First-principles data

hafnium(IV) silicate (I4_1/amd), nearest-neighbor V_{O}–La_{Hf} pair, charge +2, spin 1/2, about C1 symmetry, nucleus: Si with 4 O at 1.60 to 1.65 Å, 1.65 Å from the atom with the most spin | DD-PBE0 on HSE06 geometries (remark: the defect's images may have set the spin's place; the isotropic part lacks core polarization) | ²⁹Si isotropic hyperfine coupling constant 26.3 MHz | axial spin-dipolar term b of the ²⁹Si A-tensor (A∥ = a_iso + 2b) -0.91 MHz